Within r²SCAN+rVV10 with HSE06 band edges, Co(0001) on MgO(001) (rock salt structure) is found to have an electron barrier of 3.46 eV. Within r²SCAN+rVV10 with HSE06 band edges, the 2D heterostructure SnS/MoₓW₁₋ₓS₂ (x = 0.5) is found to have an electron barrier from the lower sheet into the upper of 0.932 eV. a EuSi₂/Ge (100) Schottky contact was studied in r²SCAN with HSE06 band edges, where its electron barrier equals 0.444 eV and its hole barrier equals 0.209 eV. Within r²SCAN+rVV10, P63/mmc Mg(0001) on Fm-3m TbAs(100) is found to have a work of separation of 0.933 J/m², a shortest distance across of 2.65 Å and a contact potential of -0.106 eV. trigonal La₆Al₃S₁₄ [P3] was studied in r²SCAN, where its shear modulus equals 27 GPa and its Young's modulus equals 71 GPa. Within r²SCAN+rVV10 with HSE06 band edges, the 2D heterostructure InOBr/PdSe₂ (remark: this method failed a lab check: barrier for holes) is found to have a hole barrier from the lower sheet into the upper of 2.00 eV. Within r²SCAN+rVV10, tetragonal BaCdPF [P4/nmm] is found to have a volume of 22.1 Å³/atom. rhombohedral AgScO₂ (0001)/rhombohedral ZnPtF₆ (011̄2) was studied in r²SCAN+rVV10 with HSE06 band edges, where its valence offset (film less substrate) equals 2.95 eV and its conduction offset (film less substrate) equals 2.21 eV.